compound & symmetry & system & functional & remark & energy of substitution [eV] \\
\hline
ordered BeSe0.25Te0.75 & P-4m2 & bismuth-on-tellurium substitution (site 1 of 2), site fraction 1/24 & MACE-MPA-0 (machine-learned potential) & - & 2.26 \\
double perovskite Ba2YSbO6 & - & tin-on-antimony substitution, site fraction 1/4 & r²SCAN & - & 2.03 \\
TaPd2 & Immm & indium-on-tantalum substitution, site fraction 1/9 & r²SCAN & - & 0.39 \\
AuCu2InSn4 & P-3m1 & Pt substituting for Cu, 1 in 8 & MS-B86bl & doubtful: it includes the strain energy of another functional's geometry & -1.21 \\
Rh7Ga & Fm-3m & aluminum-on-gallium substitution, site fraction 1/4 & r²SCAN & - & -0.84 \\
antiperovskite Ni3ZnC & - & lithium-on-zinc substitution, site fraction 1/8 & PBEsol & - & -0.30 \\
delafossite CuInO2 & R-3m & Au substituting for Cu, 1 in 7 & PBEsol & - & 0.61 \\
Hf2Ge & I4/mcm & indium-on-germanium substitution, site fraction 1/8 & PET-MAD-S 1.6 (machine-learned potential) & - & 1.79 \\